DFT results

amorphous mixed oxide of indium, gallium and zinc in the atomic proportions 10:1:1, O atom (bonded to 4 In; 3.06 Å from the defect) at an O vacancy (charge 0; the missing O was bonded to 4 In; nearest metals In at 1.9 Å, In at 2.1 Å, In at 2.3 Å, In at 2.3 Å and In at 3.4 Å); LAK on r2SCAN geometries (remark: such values missed their lab check; a learned potential made the glass); ¹⁷O C_Q 1.99 MHz
amorphous mixed oxide of indium, gallium and zinc in the atomic proportions 1:4:1, O atom (bonded to 1 In, 2 Ga and 1 Zn; 3.05 Å from the defect) at interstitial H (charge -1; as H on metal; nearest metals In at 1.9 Å, In at 2.0 Å, Zn at 2.8 Å, In at 2.9 Å and Ga at 3.2 Å); LAK on r2SCAN geometries (remark: such values missed their lab check; a learned potential made the glass; usually not the lowest form at this charge); ¹⁷O C_Q 2.30 MHz
amorphous mixed oxide of indium, gallium and zinc in the atomic proportions 4:2:3, O atom (bonded to 3 In at 2.06 to 2.25 Å), quenched, defect-free, sample ID 6; LAK on r2SCAN geometries (remark: such values missed their lab check; a learned potential made the glass); ¹⁷O C_Q -4.11 MHz
InGaZnO4 in a low-density amorphous state at 5.53 g/cm³, O atom (neighbours Ga at 1.80 Å (which has 3 O), Ga at 1.96 Å (4 O), Zn at 2.13 Å (5 O); 2.98 Å from the defect) at an O vacancy holding one H (charge -1; as H on metal; the missing O was bonded to 2 In, 1 Ga and 1 Zn; nearest metals Zn at 1.9 Å, Ga at 2.0 Å, In at 2.6 Å, In at 2.8 Å and Ga at 3.2 Å); r2SCAN (remark: such values missed their lab check; a learned potential made the glass; metals trap two of the electrons, and in HSE06 such forms are almost never as stable as charge +1); ¹⁷O C_Q 4.68 MHz; EFG asymmetry parameter η 0.76
amorphous mixed oxide of indium, gallium and zinc in the atomic proportions 2:1:3, O atom (bonded to 1 In, 1 Ga and 1 Zn; 3.29 Å from the defect) at an O vacancy (charge 0; the missing O was bonded to 2 In, 1 Ga and 1 Zn; nearest metals Ga at 1.7 Å, In at 2.1 Å, In at 2.4 Å, Zn at 2.7 Å and Zn at 2.9 Å); LAK on r2SCAN geometries (remark: such values missed their lab check; a learned potential made the glass; it may ionize in a larger cell; the sign means little, as η is near 1); ¹⁷O C_Q -3.59 MHz
amorphous In-Zn mixed oxide with a molar In-to-Zn ratio of 1:5, O atom (bonded to 1 In and 3 Zn at 1.99 to 2.12 Å), quenched, defect-free, sample ID 1; HSE06 on r2SCAN geometries (remark: such values missed their lab check; a learned potential made the glass); ¹⁷O C_Q -3.88 MHz
amorphous mixed oxide of indium, gallium and zinc in the atomic proportions 2:1:1, O atom (bonded to 1 In and 2 Ga at 1.83 to 2.10 Å), quenched, defect-free, sample ID 3; HSE06 on r2SCAN geometries (remark: such values missed their lab check; a learned potential made the glass); ¹⁷O C_Q 5.31 MHz
amorphous Ga-Zn mixed oxide with a molar Ga-to-Zn ratio of 1:1, O atom (bonded to 3 Ga; 3.15 Å from the defect) at an O vacancy (charge 0; the missing O was bonded to 2 Ga and 2 Zn; nearest metals Ga at 1.4 Å, Ga at 1.6 Å, Zn at 2.3 Å, Zn at 2.8 Å and Zn at 2.9 Å); r2SCAN (remark: such values missed their lab check; a learned potential made the glass); ¹⁷O C_Q 5.37 MHz; EFG asymmetry parameter η 0.31
amorphous mixed oxide of indium, gallium and zinc in the atomic proportions 3:1:1, O atom (bonded to 2 In and 2 Zn; to 2 In and 1 Zn without the defect; 3.56 Å from the defect) at an O vacancy (charge 0; the missing O was bonded to 2 In and 1 Zn; nearest metals In at 1.7 Å, Zn at 1.8 Å, In at 1.9 Å, In at 3.3 Å and Zn at 3.3 Å); r2SCAN (remark: such values missed their lab check; a learned potential made the glass; it may ionize in a larger cell; includes a lasting rearrangement of the glass); ¹⁷O C_Q 2.72 MHz; EFG asymmetry parameter η 0.76
amorphous In2O3, O atom (neighbours In at 2.07 Å (which has 4 O), In at 2.11 Å (5 O), In at 2.16 Å (6 O); 2.58 Å from the defect) at an O vacancy (charge 0; the missing O was bonded to 3 In; nearest metals In at 1.7 Å, In at 2.1 Å, In at 2.3 Å, In at 3.3 Å and In at 4.0 Å); HSE06 on r2SCAN geometries (remark: such values missed their lab check; a learned potential made the glass; the structure isn't a minimum in HSE06; it may ionize in a larger cell); ¹⁷O C_Q 6.13 MHz; EFG asymmetry parameter η 0.58
amorphous In-Zn mixed oxide with a molar In-to-Zn ratio of 1:2, O atom (bonded to 2 In and 2 Zn; 2.64 Å from the defect) at an O vacancy (charge 0; the missing O was bonded to 2 In and 3 Zn; nearest metals Zn at 2.0 Å, In at 2.0 Å, Zn at 2.1 Å, In at 2.2 Å and Zn at 2.5 Å); r2SCAN (remark: such values missed their lab check; a learned potential made the glass; it may ionize in a larger cell); ¹⁷O C_Q -2.06 MHz; EFG asymmetry parameter η 0.41
amorphous mixed oxide of indium, gallium and zinc in the atomic proportions 5:1:6, O atom (bonded to 2 In and 1 Zn; 1.56 Å from the defect) at an O vacancy holding two H (charge +2; as one H on metal and a hydroxyl; the missing O was bonded to 1 In, 1 Ga and 1 Zn; nearest metals Zn at 1.7 Å, Ga at 2.0 Å, In at 2.8 Å, Zn at 3.3 Å and Zn at 3.3 Å); r2SCAN (remark: such values missed their lab check; a learned potential made the glass); ¹⁷O C_Q 2.43 MHz; EFG asymmetry parameter η 0.55
amorphous In-Ga-Zn oxide (In:Ga:Zn = 5:1:3), O atom (bonded to 3 In and 1 Zn; 3.70 Å from the defect) at interstitial H (charge +1; as a hydroxyl; nearest metals In at 2.5 Å, In at 2.5 Å, In at 3.0 Å, In at 3.0 Å and In at 3.0 Å); HSE06 on r2SCAN geometries (remark: such values missed their lab check; a learned potential made the glass); ¹⁷O C_Q -1.31 MHz
amorphous Ga-Zn mixed oxide with a molar Ga-to-Zn ratio of 1:5, O atom (bonded to 4 Zn; 3.54 Å from the defect) at interstitial H (charge -1; as H on metal; nearest metals Zn at 1.6 Å, Zn at 1.7 Å, Zn at 3.2 Å, Zn at 3.2 Å and Zn at 3.2 Å); HSE06 on r2SCAN geometries (remark: such values missed their lab check; a learned potential made the glass; usually not the lowest form at this charge; the sign means little, as η is near 1); ¹⁷O C_Q 2.34 MHz
amorphous In-Zn mixed oxide with a molar In-to-Zn ratio of 1:3, O atom (bonded to 1 In and 3 Zn; 3.66 Å from the defect) at an O vacancy holding one H (charge +1; as H on metal; the missing O was bonded to 1 In and 3 Zn; nearest metals Zn at 2.0 Å, Zn at 2.0 Å, In at 2.4 Å, Zn at 2.4 Å and Zn at 3.2 Å); LAK on r2SCAN geometries (remark: such values missed their lab check; a learned potential made the glass; the sign means little, as η is near 1); ¹⁷O C_Q -1.40 MHz
amorphous In-Ga mixed oxide with a molar In-to-Ga ratio of 1:1, O atom (bonded to 1 In and 2 Ga; 3.90 Å from the defect) at an O vacancy (charge 0; the missing O was bonded to 2 In and 1 Ga; nearest metals In at 1.8 Å, In at 2.3 Å, Ga at 3.0 Å, Ga at 3.1 Å and Ga at 3.3 Å); HSE06 on r2SCAN geometries (remark: such values missed their lab check; a learned potential made the glass); ¹⁷O C_Q -3.83 MHz
amorphous In-Ga-Zn oxide (In:Ga:Zn = 2:1:2), O atom (bonded to 1 In and 2 Zn at 1.87 to 2.08 Å), defect-free, quenched sample 4; r2SCAN with semicore states (remark: such values missed their lab check; a learned potential made the glass); ¹⁷O C_Q 4.27 MHz
amorphous mixed oxide of indium, gallium and zinc in the atomic proportions 1:1:2, O atom (bonded to 1 In, 1 Ga and 2 Zn at 1.90 to 2.30 Å), quenched, defect-free, sample ID 6; HSE06 on r2SCAN geometries (remark: such values missed their lab check; a learned potential made the glass); ¹⁷O C_Q 4.18 MHz
amorphous In-Zn mixed oxide with a molar In-to-Zn ratio of 2:1, O atom (bonded to 4 In; 3.45 Å from the defect) at an O vacancy holding one H (charge -1; as H on metal; the missing O was bonded to 3 In; nearest metals In at 1.5 Å, In at 2.1 Å, In at 2.4 Å, Zn at 2.4 Å and In at 3.6 Å); r2SCAN (remark: such values missed their lab check; a learned potential made the glass; it may ionize in a larger cell; metals trap two of the electrons, and in HSE06 such forms are almost never as stable as charge +1; includes a lasting rearrangement of the glass); ¹⁷O C_Q -1.69 MHz; EFG asymmetry parameter η 0.69
amorphous mixed oxide of indium, gallium and zinc in the atomic proportions 2:2:1, O atom (bonded to 2 In, 1 Ga and 1 Zn; 2.62 Å from the defect) at interstitial H (charge -1; as H on metal; nearest metals Zn at 1.8 Å, In at 1.8 Å, Ga at 2.5 Å, Ga at 3.1 Å and In at 3.2 Å); r2SCAN (remark: such values missed their lab check; a learned potential made the glass; usually not the lowest form at this charge; the sign means little, as η is near 1); ¹⁷O C_Q 2.66 MHz; EFG asymmetry parameter η 0.92
amorphous mixed oxide of indium, gallium and zinc in the atomic proportions 1:1:4, O atom (bonded to 4 Zn; 3.48 Å from the defect) at an O vacancy (charge 0; the missing O was bonded to 1 Ga and 2 Zn; nearest metals Zn at 1.5 Å, Ga at 1.6 Å, Zn at 1.8 Å, Zn at 3.4 Å and In at 3.6 Å); HSE06 on r2SCAN geometries (remark: such values missed their lab check; a learned potential made the glass; the sign means little, as η is near 1); ¹⁷O C_Q -2.64 MHz
amorphous mixed oxide of indium, gallium and zinc in the atomic proportions 1:3:2, O atom (bonded to 1 In, 2 Ga and 1 Zn; to 2 Ga and 1 Zn without the defect; 2.44 Å from the defect) at an O vacancy (charge +2; the missing O was bonded to 1 In, 1 Ga and 1 Zn; nearest metals In at 2.2 Å, Ga at 2.5 Å, Zn at 2.7 Å, Zn at 3.0 Å and Ga at 3.8 Å); HSE06 on r2SCAN geometries (remark: such values missed their lab check; a learned potential made the glass; includes a lasting rearrangement of the glass); ¹⁷O C_Q -4.79 MHz
amorphous Ga-Zn mixed oxide with a molar Ga-to-Zn ratio of 5:1, O atom (bonded to 1 Ga and 2 Zn; to 1 Ga and 3 Zn without the defect; 1.74 Å from the defect) at an O vacancy holding two H (charge +2; as one H on metal and a hydroxyl; the missing O was bonded to 2 Ga and 2 Zn; nearest metals Ga at 1.8 Å, Zn at 2.2 Å, Ga at 2.3 Å, Zn at 2.5 Å and Ga at 3.2 Å); LAK on r2SCAN geometries (remark: such values missed their lab check; a learned potential made the glass; the sign means little, as η is near 1); ¹⁷O C_Q -2.71 MHz
amorphous mixed oxide of indium, gallium and zinc in the atomic proportions 3:1:2, O atom (bonded to 2 In, 1 Ga and 1 Zn; 3.33 Å from the defect) at an O vacancy (charge +2; the missing O was bonded to 1 In, 1 Ga and 2 Zn; nearest metals Zn at 2.6 Å, Zn at 2.9 Å, Ga at 3.1 Å, In at 3.1 Å and In at 3.4 Å); r2SCAN (remark: such values missed their lab check; a learned potential made the glass; includes a lasting rearrangement of the glass); ¹⁷O C_Q -2.37 MHz; EFG asymmetry parameter η 0.43
amorphous In-Ga oxide (In:Ga = 3:1), O atom (bonded to 4 In at 2.10 to 2.26 Å), defect-free, quenched sample 3; LAK on r2SCAN geometries (remark: such values missed their lab check; a learned potential made the glass); ¹⁷O C_Q -1.45 MHz
amorphous In-Zn mixed oxide with a molar In-to-Zn ratio of 1:1, O atom (neighbours Zn at 1.85 Å (which has 4 O), In at 2.13 Å (6 O), In at 2.19 Å (6 O); 3.82 Å from the defect) at an O vacancy (charge 0; the missing O was bonded to 4 In; nearest metals In at 1.7 Å, In at 2.2 Å, In at 2.3 Å, In at 2.6 Å and Zn at 3.1 Å); HSE06 on r2SCAN geometries (remark: such values missed their lab check; a learned potential made the glass; includes a lasting rearrangement of the glass); ¹⁷O C_Q 2.51 MHz; EFG asymmetry parameter η 0.45